Simulation summary

cation-codoped polar orthorhombic ZrO₂ containing In (3.12% of cation sites) and Nb (3.12% of cation sites), relaxed lattice parameters and positions (zero stress), one Zr₃₀InNbO₆₄ SQS, no configurational averaging
functional: DFT (LDA)
remark: not checked against measurements
mean optical permittivity: 5.54